* Sb<sub>2</sub>O<sub>3</sub> in Cmcm: optB88-vdW (remark: doubtful: it relaxed to a cell whose proportions differ from the given one's by over 8%) E − E(Pccn) 285.8 meV per atom